Relaxed structures from a DFT study of an O vacancy near the interface of amorphous ZrO2 on amorphous SiO2

They can include metastable forms and reference structures, such as a clean host or a free molecule. Learned potentials proposed many of the starting structures, and made any amorphous part.

A periodic cell (O149Si35Zr40, charge +1, net moment 1 μB), relaxed in HSE06:
224
Lattice="11 0 0 0 11 0 0 0 24.5741" pbc="T T T"
O 7.013 3.247 0.009
Si 8.266 2.215 0.156
Zr 8.06 7.428 0.214
Zr 3.328 10.761 0.262
O 1.405 3.271 0.48
O 0.962 8.748 0.583
Zr 4.27 7.533 0.937
O 7.741 0.959 1.074
O 9.437 2.906 1.061
Zr 10.872 4.469 1.204
O 6.16 8.06 1.174
O 1.667 0.365 1.315
Zr 10.813 10.34 1.304
O 8.949 9.226 1.407
Zr 6.984 10.022 1.478
O 4.04 0.955 1.913
O 3.557 9.343 1.873
O 8.673 6.574 1.999
Zr 2.385 2.191 2.055
O 0.725 5.799 2.356
O 3.336 6.734 2.507
O 10.363 0.773 2.628
O 4.023 3.414 2.683
O 7.263 3.128 2.911
O 0.106 9.025 2.932
Zr 5.585 2.036 2.962
O 5.783 10.884 3.019
Zr 9.108 2.102 3.195
O 9.711 4.239 3.175
O 1.072 3.191 3.271
Zr 1.529 7.609 3.306
Zr 9.218 8.232 3.33
O 7.39 9.089 3.271
Zr 7.798 5.158 3.411
Zr 3.626 10.461 3.548
O 5.844 5.655 3.582
Zr 3.956 5.216 3.825
O 2.412 1.043 3.893
O 8.087 0.66 4.286
Zr 0.261 4.97 4.398
O 10.798 7.077 4.409
O 2.666 8.798 4.476
O 8.268 6.792 4.61
O 2.087 5.975 4.672
O 5.292 1.786 4.815
Zr 6.611 10.071 4.884
Zr 1.123 1.968 5.145
O 9.989 2.364 5.136
O 4.609 10.208 5.242
O 9.171 9.15 5.286
O 3.815 3.91 5.429
O 7.604 4.36 5.488
O 4.378 6.333 5.641
O 6.055 8.222 5.555
O 0.257 0.171 5.727
O 1.24 3.879 5.804
Zr 6.526 6.239 5.758
Zr 9.16 0.318 6.03
O 10.11 5.311 6.088
Zr 9.693 7.348 6.245
Zr 4.087 8.406 6.253
Zr 4.399 2.284 6.568
O 2.379 1.658 6.74
Zr 9.019 3.627 6.696
Zr 2.705 5.187 6.696
O 7.245 10.68 6.696
O 8.381 1.799 7.163
O 7.998 6.759 7.207
O 0.394 8.039 7.159
Zr 0.783 10.063 7.292
O 2.735 9.719 7.431
O 4.847 0.566 7.638
O 3.128 7.021 7.587
O 5.922 2.886 7.763
O 9.758 10.358 7.785
O 3.393 3.688 8.046
O 5.029 8.751 8.012
O 10.992 3.064 8.09
O 1.201 5.507 8.114
Zr 6.75 0.951 8.297
O 5.754 5.746 8.286
O 8.746 4.23 8.593
Zr 1.766 2.232 8.69
O 0.87 0.427 8.778
Zr 1.603 7.409 8.894
Zr 7.734 6.032 9.113
Zr 3.968 10.346 9.081
Zr 5.066 4.021 9.43
Zr 10.776 4.628 9.369
O 9.737 6.473 9.424
Zr 4.834 7.36 9.458
O 3.31 1.286 9.644
O 8.371 1.12 9.706
O 0.346 8.925 9.652
O 6.041 10.45 9.694
O 3.115 8.505 9.766
Zr 10.04 10.791 9.793
O 6.871 7.607 9.934
O 3.733 5.784 10.087
O 5.914 2.21 10.224
O 1.334 3.526 10.405
O 6.844 4.618 10.363
O 1.024 6.269 10.609
Zr 7.924 2.888 10.713
O 9.009 9.275 10.758
O 9.794 3.697 11.009
Zr 10.367 7.678 11.05
Zr 6.997 9.365 11.122
O 10.784 0.926 11.177
O 3.932 3.642 11.188
O 5.058 8.333 11.434
O 3.846 10.58 11.425
Zr 4.177 1.664 11.568
Zr 2.538 5.074 11.621
Zr 0.199 2.593 12.056
O 8.945 6.654 12.085
O 7.303 10.902 12.273
Si 4.145 9.306 12.37
O 2.319 1.88 12.501
O 7.87 2.412 12.583
O 0.342 7.913 12.718
O 5.433 1.579 13.066
O 0.952 4.347 13.123
O 7.23 8.219 13.141
Si 6.995 1.183 13.196
O 3.425 5.907 13.179
O 2.919 8.697 13.224
Si 8.375 7.089 13.508
O 5.196 9.753 13.557
O 0.27 1.861 13.916
Si 1.812 1.425 14.001
O 1.98 10.863 14.191
Si 0.043 7.646 14.275
Si 6.132 8.672 14.301
O 9.593 4.187 14.448
O 7.697 5.92 14.383
Si 4.276 6.059 14.538
O 9.445 7.86 14.455
Si 0.187 4.596 14.573
O 5.312 7.322 14.554
Si 2.309 9.362 14.586
O 7.457 0.883 14.708
O 5.026 4.638 14.771
O 0.385 6.172 14.797
O 2.742 2.181 15.062
O 0.962 8.663 15.111
Si 8.371 4.797 15.344
O 7.012 9.367 15.463
O 3.374 9.328 15.803
O 7.179 3.846 15.925
O 0.672 3.893 15.938
O 3.438 6.325 15.916
Si 7.609 10.84 15.907
Si 5.562 3.948 16.141
O 4.884 2.506 16.452
O 9.128 10.894 16.484
Si 3.341 2.034 16.553
O 9.112 5.457 16.62
O 0.233 1.464 17.008
O 6.688 0.3 17.141
O 3.059 0.549 17.094
Si 0.833 2.976 17.248
Si 3.31 9.982 17.282
O 5.051 4.881 17.384
Si 4.186 6.261 17.359
O 2.429 2.95 17.531
Si 9.962 0.669 17.642
O 5.298 7.418 17.585
O 4.673 9.901 18.083
Si 8.889 5.731 18.187
O 2.293 9.118 18.201
O 9.102 1.812 18.438
O 7.606 6.626 18.38
Si 6.125 10.452 18.37
O 3.094 6.54 18.52
O 0.082 3.532 18.574
Si 6.426 7.607 18.727
O 6.996 9.123 18.69
O 10.152 6.508 18.802
O 10.38 10.601 18.792
O 8.624 4.344 18.967
Si 9.645 3.132 19.214
Si 2.555 7.9 19.247
O 6.071 0.41 19.645
O 1.198 7.549 19.983
O 5.89 7.216 20.208
Si 10.652 7.215 20.15
Si 9.923 10.214 20.297
O 3.583 8.386 20.42
O 9.882 8.61 20.454
O 8.465 10.793 20.653
O 9.738 2.905 20.828
Si 7.069 0.552 20.879
O 7.277 2.121 21.119
Si 4.712 7.579 21.246
O 10.967 10.887 21.347
O 10.447 6.203 21.414
Si 8.501 2.849 21.865
O 4.011 6.255 21.855
O 6.327 10.941 22.166
O 7.963 4.291 22.354
O 5.387 8.482 22.435
Si 0.495 0.319 22.794
O 1.103 1.839 22.763
O 2.731 4.06 22.878
O 5.335 4.271 22.892
O 1.109 7.459 22.886
Si 3.972 5.131 23.021
Si 10.716 6.575 22.964
O 1.778 10.259 23.136
O 8.835 1.995 23.22
Si 6.124 9.726 23.164
Si 6.812 4.448 23.491
O 9.541 7.491 23.538
Si 2.132 2.755 23.622
Si 1.68 8.673 23.738
O 7.461 9.276 23.937
O 10.511 0.038 24.018
O 10.809 5.331 24.017
O 3.272 8.626 24.049
O 3.243 1.763 24.242
O 7.028 5.872 24.189
O 3.941 5.891 24.443
O 5.331 10.372 24.469

A periodic cell (O299Si70Zr80, charge +2), relaxed in HSE06:
449
Lattice="11 11 0 -11 11 0 0 0 24.5741" pbc="T T T"
O 6.999 14.14 0.022
O -3.793 14.834 0.125
Zr -2.977 7.418 0.199
Zr 3.338 10.788 0.213
Si 8.301 13.177 0.161
Si -2.914 13.46 0.228
Zr -2.892 18.476 0.156
Zr -7.627 10.746 0.281
O 1.396 3.3 0.483
O 1.458 14.202 0.545
O 0.841 8.759 0.627
O 1.017 19.756 0.598
Zr 4.282 7.559 0.908
Zr -6.66 7.563 0.958
O -3.922 12.379 0.953
O -1.554 2.918 1.067
O 7.83 11.915 1.1
O -1.591 13.847 1.123
Zr -0.143 4.506 1.165
O -4.787 8.077 1.152
O 6.18 8.054 1.175
Zr -0.062 15.454 1.241
O -1.938 8.892 1.32
O 1.685 11.312 1.276
O -9.322 11.394 1.302
Zr -0.135 21.341 1.316
O 8.975 9.187 1.415
Zr -3.709 10.191 1.448
Zr -0.194 10.438 1.42
Zr 7.003 9.999 1.49
O -7.451 9.345 1.918
O 3.523 9.305 1.897
O -6.91 11.921 1.922
O 3.994 11.962 1.909
O -2.31 6.394 1.955
O -1.987 11.233 2.021
Zr -8.554 13.192 2.028
O -2.368 17.489 1.954
Zr 2.238 13.082 2.215
O 0.738 5.807 2.337
O 0.743 16.866 2.328
O 3.421 6.707 2.511
O -6.871 14.427 2.605
O 3.429 17.733 2.56
O -0.586 0.77 2.653
O 4.082 14.409 2.685
Zr -5.279 12.997 2.803
Zr 5.567 13.041 2.948
O 7.28 14.107 2.911
O 0.126 20.013 2.935
O 0.128 9.094 3.016
O -5.072 10.856 2.992
O 5.797 10.86 3.004
O 0.175 12.398 2.957
O -3.591 14.104 3.06
Zr -1.879 2.063 3.187
O -1.291 4.205 3.228
O -3.489 9.067 3.221
Zr -1.748 12.935 3.173
O -1.181 15.233 3.205
O 1.13 3.188 3.27
Zr -3.17 5.12 3.331
Zr 1.579 7.631 3.279
Zr -1.739 8.135 3.271
O 7.409 9.035 3.268
Zr 1.609 18.652 3.312
Zr -1.757 19.188 3.319
O 1.426 14.498 3.427
Zr -3.091 16.101 3.377
Zr 3.687 10.436 3.544
Zr -7.221 10.502 3.56
O -5.016 16.567 3.75
Zr 4.04 5.173 3.793
O -5.089 5.533 3.766
Zr 3.949 16.144 3.82
O -8.538 12.024 3.869
O 2.553 12.031 4.032
O 8.113 11.613 4.281
Zr 0.329 4.951 4.374
O -0.141 7.057 4.391
O -2.815 11.611 4.409
Zr 0.347 16.019 4.437
O -0.148 18.104 4.428
O -8.273 8.832 4.513
O 2.705 8.762 4.501
O 2.16 5.944 4.635
O -2.73 6.673 4.567
O -2.697 17.702 4.601
O -5.747 12.72 4.676
O 2.15 17.021 4.713
O 5.329 12.767 4.815
Zr -4.222 9.981 4.876
Zr 6.676 10.02 4.884
Zr 1.156 1.94 5.095
O -0.996 2.325 5.135
Zr 1.103 12.99 5.118
O -6.23 10.133 5.236
O 4.685 10.14 5.236
O -1.006 13.38 5.224
O -1.86 9.063 5.291
O -1.838 20.12 5.256
O 3.848 3.886 5.382
O 3.82 14.889 5.446
O -3.397 4.387 5.531
O -4.849 8.11 5.579
O 6.126 8.143 5.591
O -3.373 15.438 5.567
O 4.443 6.285 5.679
O -10.718 11.144 5.677
O 0.261 11.168 5.743
O 4.431 17.287 5.708
O 1.278 3.849 5.793
Zr -4.491 6.174 5.925
O 1.238 14.89 5.897
Zr -4.47 17.209 5.941
Zr 9.191 11.315 6.027
O -0.844 5.278 6.052
Zr -1.816 11.357 6.138
O -0.851 16.337 6.128
Zr -1.257 7.334 6.215
Zr -6.876 8.384 6.234
Zr 4.101 8.379 6.248
Zr -1.252 18.362 6.248
Zr -6.551 13.219 6.456
Zr 4.391 13.231 6.544
Zr -1.937 3.619 6.673
Zr 2.733 5.152 6.673
O 7.287 10.649 6.699
O -3.706 10.651 6.742
O -8.579 12.614 6.691
Zr -1.92 14.64 6.71
Zr 2.731 16.163 6.733
O 2.369 12.638 6.759
O -2.927 6.758 7.22
O 0.417 8.036 7.158
O -2.616 12.834 7.236
O 8.398 12.792 7.153
O -2.935 17.825 7.247
O 0.436 19.053 7.17
Zr 0.852 21.079 7.243
Zr 0.825 10.066 7.284
O -8.208 9.7 7.416
O 2.774 9.692 7.427
O 3.128 7.003 7.549
O -6.129 11.548 7.625
O 4.871 11.525 7.628
O 3.15 18.019 7.595
O -5.075 13.867 7.692
O 5.922 13.85 7.742
O -1.191 10.323 7.829
O 9.821 10.338 7.76
O 3.419 3.658 8.004
O -5.928 8.727 7.994
O 5.06 8.714 8.001
O 0.038 3.032 8.08
O 1.228 5.485 8.097
O 0.013 14.047 8.145
O 3.418 14.663 8.062
O -5.16 5.743 8.174
O 1.233 16.509 8.151
O -5.149 16.756 8.157
Zr -4.238 11.94 8.312
Zr 6.774 11.934 8.285
Zr 1.827 2.217 8.648
O -2.199 4.218 8.572
O -2.203 15.237 8.62
O -10.072 11.408 8.748
Zr 1.792 13.21 8.694
O 0.917 11.395 8.798
Zr 1.625 7.389 8.875
Zr 1.63 18.416 8.899
Zr -3.193 6.023 9.12
Zr -6.996 10.33 9.07
Zr 3.998 10.326 9.079
Zr -3.195 17.04 9.133
Zr -0.174 4.594 9.358
O -1.203 6.444 9.436
Zr -6.128 7.348 9.445
Zr -5.891 14.977 9.367
Zr 5.108 14.976 9.411
Zr -0.175 15.623 9.403
Zr 4.871 7.347 9.463
O -1.208 17.473 9.456
O -7.652 12.266 9.637
O 3.351 12.266 9.646
O 0.393 8.895 9.68
O -4.939 10.428 9.701
O 6.066 10.425 9.691
O -2.588 12.091 9.731
O 8.406 12.092 9.692
O 0.385 19.923 9.69
O -7.838 8.489 9.765
O 3.156 8.468 9.756
Zr -0.912 10.764 9.825
Zr 10.093 10.76 9.774
O -4.097 7.583 9.925
O 6.897 7.586 9.949
O 3.808 5.738 10.033
O 3.817 16.749 10.07
O -5.035 13.192 10.162
O 5.956 13.188 10.205
O -4.119 4.598 10.318
O -4.145 15.611 10.315
O 1.383 3.499 10.389
O 1.375 14.526 10.438
O 1.093 6.241 10.602
O 1.09 17.274 10.634
Zr -3.025 13.88 10.686
Zr 7.963 13.856 10.699
O -1.948 9.241 10.776
O 9.042 9.261 10.755
O -1.166 3.665 10.996
O -1.173 14.701 11.035
Zr -0.577 7.649 11.063
Zr -3.964 9.341 11.125
Zr 7.034 9.356 11.126
O -7.017 14.611 11.143
Zr -0.583 18.675 11.082
O -0.169 0.903 11.153
O -0.164 11.93 11.185
O 3.977 14.616 11.175
O -5.906 8.312 11.429
O 5.088 8.314 11.434
O -7.127 10.559 11.426
O 3.867 10.555 11.423
Zr 2.596 5.043 11.598
Zr -6.792 12.639 11.557
Zr 4.192 12.641 11.573
Zr 2.593 16.06 11.619
Zr 0.247 2.57 12.038
O -2.019 6.625 12.076
Zr 0.231 13.594 12.082
O -2.018 17.643 12.097
O -3.647 10.874 12.272
O 7.34 10.891 12.274
Si -6.819 9.285 12.369
Si 4.176 9.286 12.372
O -8.631 12.869 12.499
O 2.354 12.867 12.52
O -3.089 13.394 12.554
O 7.894 13.401 12.573
O 0.393 7.875 12.729
O 0.383 18.892 12.752
O -5.517 12.561 13.037
O 0.996 4.323 13.111
O -3.731 8.192 13.135
O 7.272 8.209 13.146
O 5.461 12.562 13.058
O 3.479 5.876 13.159
O -8.041 8.674 13.229
O 2.954 8.678 13.23
Si -3.955 12.166 13.181
Si 7.024 12.173 13.195
O 0.993 15.333 13.16
O 3.474 16.892 13.178
Si -2.588 7.059 13.5
O -5.761 9.733 13.549
Si -2.59 18.074 13.521
O 5.233 9.739 13.55
O 0.309 1.838 13.897
O 0.3 12.844 13.934
Si -9.149 12.406 13.997
Si 1.842 12.409 14.02
O -8.982 10.842 14.171
O 2.011 10.845 14.198
Si 0.086 7.612 14.285
Si -4.824 8.657 14.298
Si 6.167 8.661 14.301
Si 0.078 18.627 14.309
O -1.37 4.164 14.431
O -3.271 5.889 14.369
O -1.515 7.823 14.45
O -3.27 16.905 14.395
Si 4.319 6.039 14.53
O 5.35 7.307 14.541
O -1.371 15.181 14.484
Si 4.316 17.048 14.545
O -1.522 18.84 14.474
Si 0.227 4.565 14.564
O -5.647 7.311 14.565
Si -8.658 9.345 14.586
Si 2.344 9.343 14.592
Si 0.226 15.581 14.612
O -3.491 11.874 14.695
O 7.48 11.877 14.71
O 0.433 6.14 14.802
O -5.937 15.617 14.773
O 5.065 15.626 14.775
O 0.424 17.159 14.839
O 0.999 8.638 15.118
O -8.227 13.158 15.065
O 2.767 13.172 15.079
O 0.994 19.658 15.128
Si -2.592 4.771 15.332
O -3.934 9.358 15.448
Si -2.599 15.793 15.372
O 7.04 9.362 15.464
O -7.598 9.316 15.804
O 3.416 9.318 15.802
O -3.784 3.825 15.921
O 0.699 3.858 15.931
O 3.484 6.317 15.908
Si -3.342 10.831 15.899
Si 7.628 10.838 15.915
O -3.79 14.834 15.941
O 3.473 17.311 15.921
O 0.692 14.878 15.985
Si -5.409 14.929 16.149
Si 5.6 14.938 16.145
O -1.828 10.883 16.493
O 9.143 10.899 16.5
O -6.089 13.486 16.455
O 4.918 13.499 16.456
O -1.849 5.436 16.601
Si -7.633 13.014 16.561
Si 3.376 13.028 16.567
O -1.878 16.47 16.651
O 0.252 1.449 17.029
O 0.272 12.442 17.041
O -4.272 11.287 17.124
O 6.7 11.292 17.145
O -7.926 11.53 17.101
O 3.107 11.539 17.099
Si 0.858 2.961 17.256
Si -7.663 9.963 17.286
Si 3.347 9.971 17.282
Si 0.866 13.954 17.292
Si 4.227 6.252 17.356
O -5.928 15.86 17.387
O 5.09 15.871 17.387
Si 4.213 17.245 17.371
O 2.454 2.934 17.533
O -5.689 7.41 17.607
O 5.361 7.388 17.588
O 2.466 13.935 17.554
Si -1.007 11.652 17.667
Si 9.978 11.664 17.666
O -6.286 9.886 18.056
O 4.706 9.871 18.09
Si -2.083 5.732 18.163
O -8.658 9.095 18.223
O 2.314 9.117 18.185
Si -2.07 16.721 18.228
O -3.377 6.615 18.335
Si -4.84 10.441 18.354
Si 6.153 10.437 18.379
O 3.131 6.548 18.507
O -1.873 12.797 18.452
O 9.13 12.811 18.468
O 3.119 17.514 18.533
O -3.348 17.613 18.468
O 0.11 3.529 18.58
O 0.123 14.488 18.634
Si -4.544 7.594 18.733
O -3.974 9.111 18.688
O 7.035 9.114 18.69
O -0.83 6.535 18.759
Si 6.461 7.599 18.755
O -0.602 10.593 18.829
O 10.384 10.585 18.809
O -0.795 17.487 18.835
O -2.342 4.354 18.961
O -2.329 15.324 18.989
Si -1.328 3.141 19.23
Si 2.577 7.902 19.233
Si -1.329 14.1 19.257
Si 2.61 18.88 19.274
O -4.922 11.41 19.615
O 6.099 11.391 19.657
O 1.217 7.546 19.956
O 1.249 18.547 20.019
Si -0.327 7.212 20.122
O -5.048 7.193 20.222
O 5.9 7.243 20.235
Si -0.296 18.203 20.181
Si -1.083 10.206 20.329
Si 9.943 10.199 20.319
O -7.347 8.356 20.441
O 3.588 8.396 20.414
O -1.097 8.599 20.466
O -1.075 19.595 20.482
O -2.553 10.775 20.653
O 8.479 10.761 20.685
O -1.245 2.94 20.848
Si -3.947 11.543 20.868
Si 7.092 11.545 20.894
O -1.288 13.862 20.874
O -3.757 13.115 21.098
O 7.313 13.114 21.117
Si -6.217 7.55 21.277
Si 4.707 7.598 21.259
O -0.509 6.159 21.352
O -0.086 10.896 21.411
O -0.492 17.193 21.449
O -0.013 21.891 21.356
Si -2.483 2.854 21.884
O 4.01 6.269 21.864
Si -2.57 13.876 21.866
O 4.069 17.23 21.883
O -4.711 10.918 22.132
O 6.336 10.966 22.19
O -3.073 15.368 22.216
O -3.055 4.269 22.409
O 5.343 8.528 22.45
O -5.519 8.432 22.477
O 1.146 1.817 22.785
Si -10.474 11.301 22.806
O 1.029 12.873 22.809
O 2.744 4.057 22.881
Si -0.355 6.582 22.906
O 0.992 7.532 22.892
Si 0.445 11.343 22.856
O 2.71 15.08 22.942
O -5.651 15.284 22.896
O 1.206 18.405 22.93
Si 3.977 5.137 23.025
O 5.312 15.219 22.955
Si -0.196 17.542 22.999
O -9.194 10.238 23.132
Si 3.978 16.127 23.071
Si -4.852 9.739 23.185
Si 6.131 9.738 23.171
O 1.724 10.278 23.179
O 8.876 12.982 23.225
O -2.377 13.114 23.3
O -1.642 7.398 23.36
Si -4.168 15.696 23.363
Si 2.145 2.765 23.646
Si -4.211 4.39 23.555
Si 2.14 13.73 23.637
O -1.333 18.496 23.593
Si 1.581 8.703 23.796
O -4.05 17.235 23.765
Si 1.736 19.659 23.755
O 7.49 9.299 23.92
O -0.21 5.369 23.998
O -3.48 9.384 23.967
O 10.536 11.016 24.026
O 3.277 12.666 24.045
O -0.15 16.283 24.04
O -7.675 8.638 24.067
O 3.185 8.624 24.078
O -0.518 11.074 24.098
O -4.015 5.774 24.317
O -7.744 12.808 24.327
O 3.948 5.894 24.448
O 5.349 10.338 24.503
O -5.677 10.373 24.453
O 3.955 16.918 24.475
